DFT results

According to r2SCAN+U, Sr2CrO4 (P21/c) has a CB effective mass m$_e$* at 2° from the a* direction of 6.8 m₀ and a m$_e$* perpendicular to that axis of 3.3 m₀.

According to r2SCAN+rVV10, C$_{28}$H$_{28}$Br$_2$Cd$_2$N$_4$O$_{10}$ (P$\bar{1}$) has an effective electron mass at 3° to the a direction of 4.1 m₀, an effective mass of electrons (23° from the normal to the a–c plane) of 12 m₀ and an effective mass of electrons at an angle of 10° to the normal of the ab plane of 37 m₀.

According to r2SCAN+rVV10, PaS$_2$I (Pmmn) has a m$_e$* along a of 2.2 m₀, a conduction-band effective mass along b of 3.4 m₀ and a m$_e$*[001] of 36 m₀.

At the r2SCAN+U level, W$_3$Bi$_{17}$O$_{34}$ (P1) shows an electron m* at 20° relative to [101] of 2.1 m₀, an electron m* at 10° relative to [011] of 4.2 m₀ and an electron m* at 19° relative to [110] of 8.0 m₀.

At the r²SCAN level, CrCmO$_4$Cl (C2/m) shows an electron effective mass in a direction tilted 20 degrees from the c axis of 2.4 m₀, an electron m* at 2° relative to [101] of 3.0 m₀ and a conduction-band effective mass along b of 4.3 m₀.

According to r2SCAN+U, MnMgP$_2$O$_7$ (P$\bar{1}$) has an electron m* at 21° relative to [11$\bar{1}$] of 0.50 m₀, an electron m* at 15° relative to [011] of 0.52 m₀ and an electron m* at 10° relative to [1$\bar{1}$1] of 0.56 m₀.

According to r2SCAN+U, V$_2$CrNaO$_7$ (C2) has an effective electron mass at 16° to the a direction of 4.3 m₀, an effective mass of electrons at an angle of 16° to the normal of the ab plane of 5.0 m₀ and a conduction-band effective mass along b of 14 m₀.

At the r²SCAN level, Na2Mg3(SO4)3(OH)2·4H2O (Cmc21) shows a conduction-band effective mass along b of 0.55 m₀, a m$_e$* along a of 0.55 m₀ and a m$_e$*[001] of 0.56 m₀.

According to r2SCAN+rVV10, CuPbCsS$_2$ (P2/c) has a conduction-band effective mass along b of 0.29 m₀, an electron effective mass in a direction tilted 3 degrees from the c axis of 0.32 m₀ and a CB effective mass m$_e$* at 3° from the a* direction of 1.3 m₀.

According to r²SCAN, Ti$_2$HfO$_6$ (C2/m) has a conduction-band effective mass along b of 0.92 m₀, a CB effective mass m$_e$* at 28° from the a* direction of 1.2 m₀ and an electron effective mass in a direction tilted 28 degrees from the c axis of 9.6 m₀.

At the r2SCAN+U+rVV10 level, KLiFe2Br8 (P-3) shows an effective mass of electrons in the (001) plane of 18 m₀ and a m$_e$*[001] of 48 m₀.

According to r2SCAN+rVV10, C$_{12}$H$_{22}$N$_4$O$_2$ (Fdd2) has a m$_e$*[001] of 1.8 m₀ and a m$_e$* along a of 32 m₀.